## a-GaZnO (Ga:Zn = 2:1), Ga atom (bonded to 4 O; 3.81 Å from the defect) at an O vacancy holding one H (charge -1; as H on metal; the missing O was bonded to 3 Ga; nearest metals Ga at 1.6 Å, Ga at 1.7 Å, Ga at 2.2 Å, Zn at 3.3 Å and Ga at 3.5 Å)
DFT (r2SCAN) results
remark: such values missed their lab check; a learned potential made the glass; metals trap two of the electrons
quadrupole coupling C_Q of ⁷¹Ga: -6.3 MHz
field-gradient asymmetry η: 0.19

## wurtzite AlN (P63mc), Sc on Al's site next to a vacancy of N, charge -2, spin 1/2, about C1 symmetry, nucleus: N with 4 Al at 1.85 to 1.98 Å, 3.55 Å from the atom with the most spin
r2SCAN on HSE06 geometries results
remark: in a test radical the isotropic part was over 25% off the all-electron value
isotropic ¹⁴N hyperfine coupling a: 24.8 MHz
axial ¹⁴N hyperfine coupling b (A∥ = a + 2b): 2.18 MHz

## gas-phase negative ion formation via e⁻ + TaFCl4 → TaFCl3⁻ + Cl
CCSD(T)//ωB97X-D3(BJ) results
remark: not checked against measurements
thermochemical threshold energy at 0 K: 1.77 eV

## monoclinic hafnium dioxide (P2_1/c, No. 14), carbon on the oxygen site neighboring silicon on the hafnium site, oxygen site having 4 hafnium neighbours, mean distance 2.20 Å, excess of spin-up over spin-down worth 1 μB at charge -1 and 0 μB at charge -2
DFT (r2SCAN) results
remark: one charge is never the lowest (negative U); this method missed its lab check
transition level above valence band (-1/-2): 2.65 eV
transition level below conduction band (-1/-2): 1.94 eV

## a regular Si-Si bond near the interface of SiO2 on Si(001) (model 3), 1.6 Å into the Si from interface 1, total charge 0, reaction: Si-Si + HCl → Si-Cl + H-Si
hybrid DFT (HSE06) results
remark: one path at one site in one model; more than one step, with one saddle converged; not checked against measurements
forward barrier: 1.50 eV
reverse barrier: 1.00 eV

## H2 adsorbed on Ni-terminated δ-Ni2Si(100) (axes b < a < c) precovered with 13.4 Si per nm², 1.05 nm² cell
optB88-vdW//rev-vdW-DF2 results
remark: the same calculation in rev-vdW-DF2 missed its lab check on clean surfaces; it binds differently on the clean surface
change in adsorption energy from the clean surface (positive if weaker): 0.42 eV

## OH-terminated α-Al2O3(0001) with 15.3 bridging OH nm⁻², band of the C-C stretch of CH bonded to two C (mixed with the Si-C stretch of C bonded to two C and Si; bend of CH bonded to two C; the 3rd highest in wavenumber of 3 such; one mode per cell) at the reacting site after the step O-H* + SiPh(OMe)3 → O-SiPh(OMe)2* + MeOH, 1.4 nm² per periodic cell
r2SCAN+rVV10 results
remark: the product may have lower forms
mean length of the stretching bonds: 1.399 Å
Cartesian force constant between the bond's two atoms (along the bond): 30.6 eV/Å²
share of the named motion in the band: 35 %

## carbon on the nitrogen site near the Al2O3/GaN(0001) interface, Ga-face GaN(0001)/Al2O3, interface no. 1, 1.5 Å on the GaN side
hybrid DFT (HSE06) results
remark: one site in one model; a metastable level; includes a wider rearrangement of the stack; its depth differs with its charge; this method missed its lab check
transition level above valence band of GaN (+3/+2): 0.99 eV

## TS3 (aq.) of OH⁻/N(CH3)4⁺ etching of the Ge-Si bond in cluster GeH2(OH)-SiH3 modelling SiGe, 3 further explicit waters, etchant at 1 mol/L, its parts already together, associative path; at this point: H transfer
ωB97M-V/SMD//B3LYP-D4 results
intrinsic atomic orbital charge on the central Ge: 1.13 e
intrinsic atomic orbital charge on the leaving Si: 0.01 e

## gaseous Rh(OH), name: hydroxorhodium
binary-encounter-Bethe (BEB) theory on Hartree-Fock orbitals with an ωB97M-V threshold results
remark: not checked against measurements
electron-impact ionization rate coefficient (Maxwellian electrons, kT = 2 eV): 3e-16 m³/s

## hydrogen-passivated Ge(100)-2×1 surface with one hydrogen atom on each dimer atom, etch step (*Ge)GeH3 + *Ge-H → *Ge + *Ge + GeH4(g) (GeH4 leaving, with a neighbour's H; once the site has reacted with 2 H2), A_cell = 1.28 nm²
r2SCAN+rVV10 results
remark: not checked against measurements; the atom is taken from another neighbour than the equation's
reaction energy (to the separated products, at the best site found): 1.33 eV

## trivalent Si center back-bonded to two Si atoms and one O atom near the Si(001)/HfSiO4 interface, 0.7 Å into the Si from interface 1, the upper (001) face of Si against HfSiO4, total charge 0, reaction: Si• + H2O → Si-OH + H
HISS results
remark: one path at one site in one model; the start was held apart, and is no minimum; the released atom ends up bonded, not free; more than one step, with one saddle converged; the path dips below its start; not checked against measurements
forward barrier: 0.28 eV

## hexagonal boron nitride, carbon on the boron site neighboring carbon on the nitrogen site, at the measured lattice, charge -1, spin 1/2, about C2v symmetry, nucleus: B with 2 N at 1.46 to 1.47 Å and 1 C at 1.48 Å, 2.51 Å from the atom with the most spin, mean of 2 alike
hybrid DFT (HSE06) results
remark: in a test radical the isotropic part was over 25% off the all-electron value
isotropic ¹¹B hyperfine coupling a: 5.71 MHz
axial ¹¹B hyperfine coupling b (A∥ = a + 2b): 4.43 MHz

## O3 adsorbed on Rh(111) precovered with 1.9 (MeCp) per nm², 1.57 nm² cell
rev-vdW-DF2 results
remark: an adsorbed state may be short-lived; it may split as it lands
shortest bond from adsorbate O to surface Rh: 1.99 Å
longest O-O bond length within the adsorbate: 1.45 Å

## gaseous BCl(NMe2)2, name: chlorobis(dimethylamino)borane
G0W0@ωB97X-D3(BJ)//ωB97X-D3(BJ) results
binding energy of occupied level 13 (counted from the highest, with levels of like energy grouped): 15.9 eV
binding energy of occupied level 14 (counted from the highest, with levels of like energy grouped): 16.6 eV
binding energy of occupied level 15 (counted from the highest, with levels of like energy grouped): 17.4 eV

## TiAlN2 (I41/amd), C trapped at a vacancy of Al, C next to 1 N, host N displaced off the lattice sites, including the vacancy's formation, C taken from CH4 with release of H2, removed Al referred to the pure element
PBEsol on rescaled r2SCAN geometries results
remark: not checked against measurements; a site further from the vacancy may bind it more
solution energy (without zero-point energy): 7.57 eV
solution energy (with zero-point energy from r2SCAN): 7.05 eV